Compound, Symmetry, Case, Functional, Remark, Surface energy [J/m2]
Al₂AgNiRu(110) surface, I4mm, 6.3 Å thin film, PBE, doubtful: it includes the strain energy of another functional's geometry, 1.65